When P on O's site in InGaZnO4 (P2/m) (with its cations ordered, on the O site with 2 Ga + 2 Zn neighbours at a mean 2.03 Å, net spin 1 μB at charge +2 and 0 μB at charge +1) is calculated with HSE06 (remark: one charge is never the lowest (negative U); such energies were too low in their lab check), the vertical emission energy if radiative (electron capture at charge +2) is 0.72 eV, the vertical photoionization energy (electron release from charge +1) is 2.68 eV, the vertical emission energy if radiative (hole capture at charge +1) is 0.34 eV and the vertical photoionization energy (hole release from charge +2) is 2.30 eV.

We ran HSE06 + one-dimensional multiphonon theory on an Os_Zr center in monoclinic zirconia (net spin 2 μB at charge 0 and 1 μB at charge -1) (remark: depends on where the coupling is taken; such values missed their lab check badly, and real capture can be far faster) and found that its direct multiphonon capture cross-section at 300 K (electron capture at charge 0) is 2.9e-16 cm², its direct multiphonon capture cross-section at 150 K (electron capture at charge 0) is 2.2e-16 cm², its direct multiphonon capture cross-section at 450 K (electron capture at charge 0) is 5.2e-16 cm², its direct multiphonon capture coefficient at 300 K (electron capture at charge 0) is 2e-09 cm³/s and its activation energy of the capture cross-section near 300 K (electron capture at charge 0) is 0.03 eV.

When the reaction O-[C5H13O2Si]* + RuCp2 → O-Ru(C5H5)* + [C5H13O2Si]C5H5 (RuCp2 = bis(cyclopentadienyl)ruthenium) at a full inhibitor layer of trimethoxy(propyl)silane (bound by Si(nPr)(OMe)3 + H* → SiC5H13O2* + CH4O; 2.8 per nm²) on OH-terminated amorphous SiO2 (4.1 OH nm⁻²) (1.45 nm² cell) is calculated with optB88-vdW//r2SCAN+rVV10 (remark: not checked against measurements; from a constrained structure, not a true saddle; one patch of a glass that a learned potential made; the slab has a lower form), the transition-state energy (relative to the separated reactants) is 4.52 eV and the activation barrier (from the adsorbed state) is 5.22 eV.

When an O vacancy (charge +1; the missing O was bonded to 1 In and 2 Ga; nearest metals In at 1.6 Å, Ga at 2.6 Å, Ga at 3.1 Å, Zn at 3.3 Å and Ga at 3.4 Å) in a-In–Ga–Zn–O with cation ratio In:Ga:Zn = 1:4:1 is calculated with r2SCAN (remark: not checked against measurements; a learned potential made the glass; this form is never the stable one in HSE06), the standard deviation of the whole ESR pattern from In, Ga and H hyperfine splittings is 694.8 mT, the standard deviation of the whole ESR pattern from In, Ga and H hyperfine splittings (without the nucleus that adds most) is 17.1 mT and the participation ratio of the spin (as a share of a cell of about 170 atoms) is 0.023.

We ran PBEsol on HSE06 geometries on P on Si's site next to interstitial C in 4H-SiC (P63mc) (4H polytype, charge +1, spin 1, on the hexagonal site of Si, about Cs symmetry, nucleus: C with 1 C at 1.36 Å, 1 P at 1.70 Å and 1 Si at 1.82 Å, part of the defect, 1.36 Å from the atom with the most spin) and found that its isotropic ¹³C hyperfine coupling a is 14.1 MHz, its axial ¹³C hyperfine coupling b (A∥ = a + 2b) is 20.4 MHz and its net spin on the atom (in its Voronoi cell) is 0.541 electrons.

When the C_O-C_Al complex in α-alumina (charge +3, atom: C with 2 O at 1.48 to 1.51 Å, 1 C at 1.49 Å and 1 Al at 2.16 Å, part of the defect) is calculated with PBEsol ΔSCF on r2SCAN geometries (remark: such values missed their lab check; less sure, as charge may have moved towards the hole), the core-level C 1s binding-energy shift (relative to C on Al's site at charge +1) is -3.07 eV.

We ran harmonic transition-state theory on optB88-vdW//rev-vdW-DF2 on the reaction CH3C(O)NCH* + O* → CH3C(O)NC* + OH* on the Ru(0001) surface (remark: the same calculation in rev-vdW-DF2 missed its lab check on barriers) and found that its log10 of the forward rate constant in s⁻¹ (200 °C, per site at unit coverages) is -3.5, its log10 of the forward rate constant in s⁻¹ (300 °C, per site at unit coverages) is -0.4, its log10 of the forward rate constant in s⁻¹ (400 °C, per site at unit coverages) is 1.8 and its log10 of the backward rate constant in s⁻¹ (300 °C, per site at unit coverages) is 2.4.

We ran LAK on r2SCAN geometries on an O atom (bonded to 2 In and 2 Zn; 3.11 Å from the defect) at an O vacancy (charge +2; the missing O was bonded to 1 In, 1 Ga and 2 Zn; nearest metals In at 2.3 Å, Zn at 2.4 Å, Zn at 2.5 Å, Ga at 3.1 Å and Zn at 3.2 Å) in a-In–Ga–Zn–O with cation ratio In:Ga:Zn = 4:1:1 (remark: such values missed their lab check; a learned potential made the glass; includes a lasting rearrangement of the glass) and found that its quadrupole coupling C_Q of ¹⁷O is -1.65 MHz.

We ran HSE06 on r2SCAN geometries on an O atom (bonded to 2 In, 1 Ga and 1 Zn; 3.86 Å from the defect) at interstitial H (charge -1; as a hydroxyl; nearest metals Ga at 2.4 Å, In at 2.6 Å, In at 2.6 Å, In at 2.6 Å and In at 2.9 Å) in amorphous In-Ga-Zn oxide (In:Ga:Zn = 2:2:1) (remark: such values missed their lab check; a learned potential made the glass; it may ionize in a larger cell; metals trap two of the electrons, and in HSE06 such forms are almost never as stable as charge +1) and found that its quadrupole coupling C_Q of ¹⁷O is 2.14 MHz.

We ran ωB97M-V//ωB97X-D3(BJ) on gaseous Ge(OH)(Me-amd) (name: (N,N'-dimethylacetamidinato)(hydroxo)germanium) and found that its Ge 4p share of the extra electron's orbital in the rearranged anion is 86 %, its O 2p share of the extra electron's orbital in the rearranged anion is 6 % and its root-mean-square radius of the extra electron's orbital in the rearranged anion is 2.1 Å.

When an O atom (bonded to 2 In, 1 Ga and 1 Zn at 1.86 to 2.45 Å) in a-In–Ga–Zn–O with cation ratio In:Ga:Zn = 2:1:1 (defect-free, quenched sample 6) is calculated with LAK on r2SCAN geometries (remark: such values missed their lab check; a learned potential made the glass; the sign means little, as η is near 1), the quadrupole coupling C_Q of ¹⁷O is -3.00 MHz.

When the reaction H2(g) + Br* → H* + HBr(g) (exchange with a surface group; the two bonds swap partners) at a surface Ge atom on Ge(001)-(2×1)-Br surface (2.56 nm² cell) is calculated with transition-state theory on RPBE//r2SCAN+rVV10 (remark: not checked against measurements), the log10 of the rate of crossing the barrier in s⁻¹ (from the gas at 1 Torr, per free site, 300 °C) is -15.6, the log10 of the rate of crossing the barrier in s⁻¹ (from the gas at 1 Torr, per free site, 400 °C) is -12.6 and the log10 of the rate of crossing the barrier in s⁻¹ (from the gas at 1 Torr, per free site, 500 °C) is -10.5.

We ran rev-vdW-DF2 on AlH2(CH3)* on Al/Ni-terminated NiAl(110) and found that its shortest bond from adsorbate Al to surface Ni is 2.43 Å, its shortest bond from adsorbate Al to surface Al is 2.65 Å, its shortest bond from adsorbate H to surface Ni is 1.56 Å, its shortest bond from adsorbate H to surface Al is 1.76 Å, its Al-C bond length within the adsorbate is 1.96 Å and its C-H bond length within the adsorbate is 1.10 Å.

When ZnO (P63mc) at a doping level of 2.6×10²¹ cm⁻³ (6.25% substitution of O by S) (periodic array of neutral dopants, at the undoped r2SCAN lattice, no spin-orbit coupling) is calculated with HSE06 on r2SCAN geometries (remark: not checked against measurements; the valence band edge is ill-defined), the shift on doping of the lowest level into which the valence band edge splits is -0.136 eV, the spectral weight of the lowest level into which the valence band edge splits is 48 %, the shift on doping of the second-lowest level into which the valence band edge splits is 0.514 eV and the spectral weight of the second-lowest level into which the valence band edge splits is 40 %.

When a Cr_Mo center in molybdenite (molybdenum disulfide) (P63/mmc, #194) is calculated with HSE06 (remark: this method missed its lab check), the highest stable charge is 0.00 e and the lowest stable charge is -1 e.

When a neutral Ar atom interacting with a neutral Rb atom in vacuum (lowest electronic state found, relative to the separate atoms) is calculated with scalar-relativistic Hartree-Fock (remark: not checked against measurements), the interaction energy (1.1 Å apart) is 101.2 eV, the interaction energy (1.2 Å apart) is 72.92 eV, the interaction energy (1.3 Å apart) is 53.64 eV, the interaction energy (1.4 Å apart) is 40.24 eV, the interaction energy (1.5 Å apart) is 30.00 eV and the interaction energy (1.6 Å apart) is 22.26 eV.

We ran r2SCAN on r2SCAN+rVV10 geometries on a Mo atom (in Cl4Mo; bonded to 4 Cl, and to Si of the surface) of reacted MoCl5 (split into Cl4Mo (on Ni and Si) and Cl (on Si)) on NiSi(010) (clean surface, Pnma indexing, b = shortest axis) (coverage 0.89 per nm²) (remark: the thin slab distorts; the surface is metastable, as it has a lower form; other products may be lower) and found that its Bader charge of Mo (ground state) is 1.08 e, its Bader charge of Mo (with the core hole, counting its charge) is 0.75 e, its local spin moment of Mo (ground state) is 2.33 μB, its local spin moment of Mo (with the core hole) is 1.73 μB and its adsorbate's gain of Bader electrons with the core hole (which overstates the charge transfer) is 1.16.

We ran r2SCAN+rVV10 on the reaction Ru(EtCp)2 → C14H17Ru* + H* (by C-H scission; Ru(EtCp)2 = bis(ethylcyclopentadienyl)ruthenium) at a full inhibitor layer of acetylacetone (enol) (bound by Hacac → C5H7O2* + ½ H2; 2.7 per nm²), less one molecule per cell, on bare (0001) face of cobalt (1.47 nm² cell) (remark: not checked against measurements; an unconfirmed saddle; the inhibitors move aside, over an unknown barrier) and found that its transition-state energy (relative to the separated reactants) is -0.24 eV, its activation barrier (from the adsorbed state) is 0.77 eV and its shift of the transition-state energy by the inhibitor (inhibited less uninhibited surface, each at its best site) is 0.37 eV.

When gaseous InCl3(NH2Me) is calculated with PBE0-D3(BJ), the dipole moment is 6.14 D, the HOMO energy is -8.69 eV, the calculated HOMO-LUMO gap is 7.00 eV, the zero-point energy is 186.6 kJ/mol, the standard entropy at 298 K is 429 J/(mol K) and the harmonic wavenumber of the strongest infrared band is 369 cm-1.

When gaseous MoCl2(PMe3)2⁻ (doublet, anion of: dichlorobis(trimethylphosphine)molybdenum) is calculated with ωB97X-D3(BJ) (remark: a ground state's spin is unsure), the shortest Mo-Cl distance (center to ligand) is 2.408 Å, the longest Mo-Cl distance (center to ligand) is 2.454 Å, the shortest Mo-P distance (center to ligand) is 2.242 Å, the longest Mo-P distance (center to ligand) is 2.284 Å, the Cl-Mo-Cl angle is 139 degrees and the smallest Cl-Mo-P angle is 89 degrees.

We ran r2SCAN ΔSCF on r2SCAN+rVV10 geometries on a C atom (in C3H9Si; bonded to 3 H and Si; one of 3 alike) of the adsorbed product of the step N-H* + SiMe3(NMe2) → N-SiMe3* + HNMe2 on GaN(10-10) surface with every topmost Ga capped by one NH2 and every topmost N by one H (coverage 1.01 per nm²) (remark: not checked against measurements; the product may have lower forms) and found that its core-level C 1s binding-energy shift (relative to C bonded to 3 H and Si in gaseous SiMe3(NMe2)) is -1.44 eV, its initial-state part of the C 1s shift (relative to C bonded to 3 H and Si in gaseous SiMe3(NMe2)) is -0.21 eV and its final-state (screening) part of the C 1s shift (relative to C bonded to 3 H and Si in gaseous SiMe3(NMe2)) is -1.23 eV.

When the gas-phase reaction GeCpCl3 → GeCl3 + Cp is calculated with r2SCAN-D4//PBE0-D3(BJ) (remark: not checked against measurements), the bond dissociation enthalpy at 298 K is 227.7 kJ/mol.

We ran B2GP-PLYP-D3(BJ)//ωB97X-D3(BJ) on the gas-phase dissociative ionization e⁻ + Hf(NH2)2(NMe2)2 → Hf(NH2)2(NMe2) + NMe2⁺ + 2 e⁻ (remark: not checked against measurements; a ground state's spin is unsure; the ion is taken intact, though it has a lower isomer) and found that its thermochemical threshold energy at 0 K is 12.95 eV.

When the H_i-O_N complex in aluminum nitride (charge +1, spin 1/2, about Cs symmetry, nucleus: N with 4 Al at 1.89 to 1.92 Å and 1 H at 2.14 Å, 2.14 Å from the atom with the most spin) is calculated with r2SCAN on HSE06 geometries (remark: this charge is never the stable one), the quadrupole coupling eQVzz/h of ¹⁴N is 0.20 MHz and the net spin on the atom (in its Voronoi cell) is 0.052 electrons.

We ran HSE06 on r2SCAN+rVV10 geometries on Sr-doped monoclinic HfO2 (P21/c) with Sr on 6.25% of cation sites and charge-compensating vacancies on 3.12% of O sites (clamped to the polar phase's (001) plane at 0% biaxial strain, in its own lowest orientation, one quasi-random Hf30Sr2O62 cell) (remark: not checked against measurements) and found that its calculated band gap (counting any defect levels) is 5.02 eV.

We ran r2SCAN+rVV10 on a wurtzite Al0.75Y0.25N(0001) film sandwiched between N-terminated TaN(111) electrodes under short-circuit conditions (8 cation planes thick, ordered alloy with zigzag chains of the rarer cation, rock-salt TaN strained to fit the film, abrupt single-domain model, planes counted from the interface that the polarization points away from) (remark: not checked against measurements; the electrode is strained by up to 7.8%; an electrode reconstructed) and found that its density of states at the Fermi level in cation plane 1 is 0.0026 per eV per cation, its density of states at the Fermi level in cation plane 2 is 0.00011 per eV per cation, its density of states at the Fermi level in cation plane 3 is 1.9e-05 per eV per cation, its density of states at the Fermi level in cation plane 4 is 3.5e-06 per eV per cation, its density of states at the Fermi level in cation plane 5 is 4.8e-06 per eV per cation and its density of states at the Fermi level in cation plane 6 is 8.6e-05 per eV per cation.

We ran r2SCAN on N substituting for O in a TiN(001)/monoclinic HfO2(010)/TiN(001) stack (4.3 Å from the electrode's outer plane at interface 1, in the monoclinic HfO2, at a site bonded to 3 Hf, 9.4×10¹³ per cm²) (remark: one site in one model; includes another atom's leaving its site; includes a wider rearrangement of the stack; another form of the defect shifts it differently; only its sign was checked against measurements) and found that its shift of the electron barrier (positive if the effective work function rises) is 0.12 eV.

We ran LAK + Boltzmann transport with a constant mean free path on Y3Ni4B4C3 (I4/mmm, #139) (r2SCAN structure) (remark: the same calculation in r2SCAN missed its lab check) and found that its ordinary weak-field Hall coefficient at 295 K (negative if electron-like) (field along a) is -6.73 ×10⁻¹⁰ m³/C, its ordinary weak-field Hall coefficient at 295 K (negative if electron-like) (field along c) is -7.58 ×10⁻¹⁰ m³/C and its ordinary weak-field Hall coefficient at 295 K (negative if electron-like) (averaged over directions) is -7.01 ×10⁻¹⁰ m³/C.

We ran r2SCAN-D4//PBE0-D3(BJ) on the gas-phase reaction BiH2(iBu) → BiH + isobutane (remark: not checked against measurements; spin-orbit coupling is treated only roughly) and found that its reaction enthalpy at 298 K is -28.1 kJ/mol.

We ran r2SCAN+rVV10 on the etch step (*N)2(*NH)Si(NH2) + HF(g) → (*N)2SiF(NH2)···*NH2 (HF adding across the Si-N back bond (to *NH)) on β-Si3N4(0001) terminated with 6.0 NH2/nm² and 6.0 NH/nm² (1.50 nm² cell) and found that its length of the new Si-F bond in the product is 1.75 Å and its length of the new N-H bond in the product is 1.04 Å.

We ran harmonic transition-state theory on r2SCAN+rVV10//rev-vdW-DF2 on the elementary step Al(C2H5)2* + * → Al(C2H5)* + C2H5* on Al-terminated RuAl(100) (remark: the same calculation in rev-vdW-DF2 missed its lab check on barriers) and found that its log10 of the forward rate constant in s⁻¹ (200 °C) is 4.1, its log10 of the forward rate constant in s⁻¹ (300 °C) is 5.6, its log10 of the forward rate constant in s⁻¹ (400 °C) is 6.6 and its log10 of the backward rate constant in s⁻¹ (300 °C, per site at unit coverages) is 9.7.

We ran RPBE ΔSCF on r2SCAN+rVV10 geometries on an F atom (bonded to Ir of the surface; F-surface Ir 1.94 Å) of reacted NF3 (split into NO (with O from the slab, with no bond to the surface) and 3 × F (on Ir)) on 0.25 ML O(fcc)/Ir(111)-(2×2) (coverage 0.98 per nm²) (remark: not checked against measurements; other products may be lower) and found that its core-level F 1s binding-energy shift (relative to F bonded to N in gaseous NF3, after adding the adsorbate-free surface's work function) is -7.18 eV.